First-principles data

Calculations on ZrCuTe2Cl6 (P-1) with HSE yield a computed VBM–CBM gap of 1.3 eV. Calculations on double perovskite barium manganese tungstate (Fm-3m) with HSE yield a computed VBM–CBM gap of 3.3 eV. With HSE, we obtain for cesium cyanate (CsOCN) (Ima2) a computed minimum direct band gap of 5.99 eV. With r2SCAN+rVV10, we obtain for BiPdLa (P6_3mc) a magnetic moment per atom of 0.0 Bohr magnetons per atom.